Calculated properties

Ba₂CdB₆O₁₂ in #148
functional: PBE
V/N: 12.8 A^3/atom